Crystal	Symmetry	Case	Method	Shortest interatomic distance to B at the core in charge state +1 [Å]	q_Löwdin(B) at the dislocation core, defect charge q = +1 [e]	Lowest-energy site to core center distance (q = +1) [Å]	ΔV/V (Voronoi) of its most favorable site in the clean core (q = +1) [%]
cubic silicon carbide (SiC)	#216	B_i at the Si-terminated core of the 90° Shockley partial, Burgers vector 1/6⟨112⟩, line along ⟨110⟩, glide plane (111), core structure: glide set, with the double-period reconstruction, one defect per 12.3 Å of line	r2SCAN meta-GGA	1.50	-0.37	0.4	7.6